First-principles data

a-InGaZnO₄ model prepared by cooling at 270 K/ps, Ga atom (neighbours O at 1.82, 1.82 and 1.83 Å; nearest metal Zn at 2.75 Å; 2.15 Å from the defect) with the most spin in its sphere at an O vacancy (charge +1; the missing O was bonded to 1 In, 1 Ga and 1 Zn; nearest metals Zn at 1.7 Å, Ga at 2.1 Å, In at 2.5 Å, Ga at 3.2 Å and Ga at 3.5 Å); r2SCAN (remark: a learned potential made the glass; this form is never the stable one in HSE06); integrated s spin density within the atom's PAW sphere 0.055 electrons; atomic p spin population (PAW sphere) 0.086 electrons; nd↑ − nd↓ in the atom's PAW sphere 0.014 electrons